Task: estimate the r²SCAN ΔSCF on r²SCAN+rVV10 geometries result for a Hf atom (bonded to 4 F, and to 3 O of the surface) of intact adsorbed HfF4 on OH-terminated amorphous HfO2 (6.7 OH nm⁻²) (coverage 0.84 per nm²) (remark: its lab check passed, but had no case like this; one small patch, and a learned potential made the glass; its calibration, in a metal, may not carry over; less sure for a transition metal in a compound).
Answer: core-level Hf 4f7/2 binding energy (from the vacuum level of the adsorbate-free surface, calibrated to one measured line) 21.96 eV